First-principles data

Crystal, Space group, System, Theory, Result
AuNi3O, "Pm-3m, #221", -, DFT (r2SCAN), density of states within about 0.2 eV of the Fermi energy 1.088 states/eV per atom; shear modulus (VRH average) 52.95 GPa; modulus of elasticity (Hill average) 146.1 GPa; stiffness matrix element C11 299.3 GPa; stiffness matrix element C12 152.7 GPa; stiffness matrix element C44 42.50 GPa
BN2Sc, "P21/m, #11", -, DFT-LDA, density of states within about 0.2 eV of the Fermi energy 0.360 states/eV per atom
BaO6Ti2Y, "P4/mmm, #123", -, TASK, density of states within about 0.2 eV of the Fermi energy 0.265 states/eV per atom
CoIr2Zr, "P4/mmm, #123", -3.6% biaxial strain in the (100) plane, mBEEF, density of states within about 0.2 eV of the Fermi energy 0.742 states/eV per atom; average vF 4.375 10⁵ m/s; E_strained − E_unstrained 59.67 meV atom⁻¹; half-trace of the in-plane stress tensor (compression negative) -19.38 GPa
Co6PtNi, C2/m, +1.2% uniaxial strain along [100], DFT (PBEsol), "density of states within about 0.2 eV of the Fermi energy 1.080 states/eV per atom; spin polarisation in the vicinity of the Fermi level -69.98 %; maximum local spin moment 1.743 μB; E_strained − E_unstrained 1.351 meV atom⁻¹; uniaxial stress (+ tensile, − compressive) 2.983 GPa"
AsPd5Sc, "P4/mmm, #123", -, SCAN+rVV10, density of states within about 0.2 eV of the Fermi energy 0.223 states/eV per atom
Hf4C3Se, Cmmm, -, vdW-DF-C09, density of states within about 0.2 eV of the Fermi energy 0.254 states/eV per atom
TaMnGe, P-62m, -, DFT-LDA, density of states within about 0.2 eV of the Fermi energy 0.713 states/eV per atom; spin polarisation in the vicinity of the Fermi level 15.04 %; maximum local spin moment 0.591 μB